Computed values

homogeneous gas-phase protolytic reaction between HfI<sub>4</sub> and PH<sub>3</sub> producing Hf(PH<sub>2</sub>)I<sub>3</sub> and HI by ωB97M-V//ωB97X-D3(BJ) (remark: this method missed its lab check on transition metals' reaction enthalpies) => enthalpy change of the reaction at 298 K 127.6 kJ mol⁻¹, reaction Gibbs energy Δ<sub>r</sub>G at 100 °C and 1 bar 116.7 kJ mol⁻¹, reaction Gibbs energy Δ<sub>r</sub>G at 200 °C and 1 bar 113.2 kJ mol⁻¹, reaction Gibbs energy Δ<sub>r</sub>G at 300 °C and 1 bar 109.5 kJ mol⁻¹, reaction Gibbs energy Δ<sub>r</sub>G at 400 °C and 1 bar 105.6 kJ mol⁻¹
CH<sub>3</sub>CH<sub>2</sub>I* → C<sub>2</sub>H<sub>5</sub>* + I* on Mo(110) precovered with 8.9 Cl/nm², 1.12 nm² cell by harmonic transition-state theory on optB88-vdW//rev-vdW-DF2 (remark: the same calculation in rev-vdW-DF2 missed its lab check on clean surfaces' barriers; the layer rearranges into a higher form than its reference, and a lower one may exist; the barrier may be too high, as the path starts above the reactants' lowest state; the saddle is mainly another motion than the bond's breaking) => log10(k<sub>rev</sub>/s⁻¹) at 300 °C, per site at unit coverages 5.4
ordered Hf<sub>0.5</sub>Zr<sub>0.5</sub>O<sub>2</sub> [Pc, #7], complex formed by lanthanum at the hafnium position and titanium at the hafnium position, polar orthorhombic phase, Hf and Zr in alternate (001) planes, charge 0, spin 1/2, about C1 symmetry, nucleus: O with 1 Ti at 1.86 Å, 1 Zr at 2.24 Å and 1 La at 2.60 Å, 2.23 Å from the atom with the most spin by DD-PBE0 on HSE06 geometries (remark: a lower, rearranged state exists) => Fermi contact hyperfine coupling a<sub>iso</sub> of ¹⁷O -44.8 MHz, anisotropic part b of the ¹⁷O hyperfine interaction (A∥ = a<sub>iso</sub> + 2b) -56.8 MHz, ¹⁷O NQCC -5.20 MHz, N↑ − N↓ in the atom's Voronoi cell 0.357 electrons
single Ti-for-Mo substitution 2.3 Å deep in the Mo/Si-terminated (110) slab of tetragonal MoSi<sub>2</sub> by rev-vdW-DF2 => height of the titanium atom over the uppermost atoms of the pristine surface -2.24 Å, displacement Δr of Ti from its nominal lattice site 0.07 Å, shortest Ti–Si distance 2.63 Å, shortest Ti–Mo distance 3.11 Å, Bader charge on Ti 1.09 e, max. host atom displacement 0.08 Å
amorphous oxide with a metal composition of In:Ga:Zn = 1:4:1, Ga atom (with a share of the trapped electrons; neighbours O at 1.88, 1.89 and 2.01 Å; nearest metal Ga at 2.43 Å; 1.48 Å from the defect) at an O vacancy (charge 0; the missing O was bonded to 3 Ga; nearest metals Ga at 1.5 Å, Ga at 1.6 Å, Ga at 2.6 Å, Ga at 3.5 Å and Zn at 3.5 Å) by LAK on r2SCAN geometries (remark: such values missed their lab check; a learned potential made the glass; the sign means little, as η is near 1) => ⁷¹Ga quadrupole coupling constant (C_Q) -29.3 MHz, η<sub>Q</sub> 0.99
HfO2 [Pca21], N on O's site next to Ti on Hf's site, charge 0, spin 1/2, on the O site with 3 Hf at a mean 2.10 Å, about C1 symmetry, nucleus: Ti with 1 N at 1.94 Å and 6 O at 2.03 to 2.28 Å, part of the defect, 1.94 Å from the atom with the most spin by PBEsol on HSE06 geometries (remark: transition-metal guests' couplings missed their lab check; this charge is never the stable one; the electron may be partly the host's own) => A<sub>iso</sub>(⁴⁷Ti) 3.56 MHz, A<sub>dip</sub>(⁴⁷Ti) (A∥ = A<sub>iso</sub> + 2A_dip) 0.49 MHz
monoclinic zirconia, complex formed by carbon at the oxygen position and hafnium at the zirconium position, charge +4, at a 3-fold site of O, C1 symmetry, local vibrational mode: the highest of 3 by HSE06 at r2SCAN's lattice (remark: its lab check passed, but had no case like this; the structure may be metastable in r2SCAN) => harmonic vibrational frequency 1358 cm-1
clean Ge(100) (p(2×2), buckled dimers), one impact of a neutral 15 eV Ar atom, incident along the normal, aimed at a point 0.1 Å from the middle of the widest gap between the top atoms, on a line that passes 1.88 Å from Ge 1.6 Å below the top and 0.26 Å from Ge 3.0 Å below the top, slab at 0 K by r2SCAN molecular dynamics (remark: one trajectory, not a mean) => kinetic energy of the atoms remaining in or on the target in the last MD frame (574 fs) 3.20 eV, potential-energy increase ΔE<sub>p</sub> in the final frame, at 574 fs 5.56 eV, time-integrated power lost through damping to the surrounding solid at the end of the 574 fs trajectory 3.19 eV
the aqueous reaction SiH3(CH3) + H2O → SiH2(OH)(CH3) + H2, undissociated molecules at 1 mol/L in pure water, no explicit solvent by r2SCAN-D4/SMD//B3LYP-D4 (remark: checked against only a few measurements) => Gibbs free energy of reaction at 25 °C -70.1 kJ mol⁻¹
SiO<sub>2</sub> (amorphous, ordinary density, from bond switching), reaction Si-O + HCl → Si-Cl + H-O of one molecule with one Si-O bond, at one 1.61 Å bond picked as typical, with the attacked Si bonded to 4 O, and the leaving O to 2 Si at an angle of 146° to the bond by r2SCAN+rVV10 (remark: not checked against measurements; the glass is a bond-switching model) => pre-reaction complex (PRC) formation energy from the free gas molecule and the empty glass host 0.67 eV
reaction Ir(C2H4)2(Cp)* → Ir(C2H4)2* + (Cp)* on Ir(211) precovered with 7.7 O per nm², 1.82 nm² cell by rev-vdW-DF2 (remark: this method missed its lab check on clean surfaces' barriers; the barrier may be too high, as the path starts above the reactants' lowest state; a lower path may have been missed; any barrier to entering the layer is left out; DFT didn't follow the whole path) => saddle-point energy with respect to the gaseous reactant -0.68 eV
a-InGaZnO<sub>4</sub>, reaction Zn-O + H2 → Zn-H + H-O of one molecule with one Zn-O bond, at one 1.97 Å bond picked for a low transition state, with the attacked Zn bonded to 4 O, and the leaving O to 2 Zn and 2 In at angles of 84°, 113° and 166° to the bond by PBE0-D3(BJ) on r2SCAN+rVV10 geometries (remark: barely checked against measurements; a learned potential made the glass; probably about 0.2 eV too low, to judge by coupled cluster on molecules; the search is unsure in glasses with a metal; reducing the cations instead may be far more favourable) => transition state energy E<sub>TS</sub> (referenced to the free gas and pristine glass) 0.81 eV, energy barrier relative to the most stable pre-reaction complex at the bond 0.68 eV
amorphous oxide of Ga and Zn in the atomic ratio 1:5, Ga atom (bonded to 4 O; 3.16 Å from the defect) at an O vacancy holding one H (charge -1; as H on metal; the missing O was bonded to 1 Ga and 3 Zn; nearest metals Ga at 1.6 Å, Zn at 1.8 Å, Zn at 2.1 Å, Zn at 2.7 Å and Ga at 3.2 Å) by r2SCAN meta-GGA (remark: not checked against measurements; a learned potential made the glass; metals trap two of the electrons, and in HSE06 such forms are almost never as stable as charge +1; without the cell's charged background, about 0.2 eV higher per unit of positive charge; with the core hole its sign may differ) => Ga 1s binding energy shift in the initial-state approximation, relative to the Ga mean in the pristine film -0.27 eV, Ga 1s binding energy shift in the initial-state approximation, relative to the same atom without the defect 0.02 eV
amorphous oxide of Ga and Zn in the atomic ratio 5:1, O atom (bonded to 2 Ga and 1 Zn; 2.10 Å from the defect) at an O vacancy holding two H (charge +2; as one H on metal and a hydroxyl; the missing O was bonded to 2 Ga and 1 Zn; nearest metals Ga at 1.8 Å, Ga at 2.1 Å, Zn at 2.5 Å, Ga at 2.9 Å and Ga at 3.1 Å) by HSE06 on r2SCAN geometries (remark: such values missed their lab check; a learned potential made the glass) => nuclear quadrupole coupling constant C_Q of ¹⁷O -4.85 MHz
Ta at the Σ9 (114)[1-10] symmetric tilt grain boundary in fcc Rh, substituting for Rh 0.7 Å from the boundary plane, one solute atom per 1.23 nm² by r2SCAN meta-GGA (remark: this method missed its lab check) => ΔE<sub>seg</sub> (bulk Rh substitutional reference, negative = exothermic segregation) 0.04 eV
GaAs (gallium arsenide) [F-43m, #216], C replacing As at the Ga-core Frank partial of vacancy type, Burgers vector 1/3⟨111⟩, line along ⟨110⟩, fault plane (111), lowest core structure found, one defect per 16.0 Å of line by r2SCAN meta-GGA => d<sub>NN</sub>(C) at the dislocation core, q = -1 1.97 Å, Loewdin partial charge of the carbon atom at the dislocation core, for overall defect charge -1 -0.77 e, distance from the dislocation core center to the most stable site, q = -1 3.5 Å, excess Voronoi cell volume in the defect-free core at its preferred segregation site (charge state -1) -1.0 %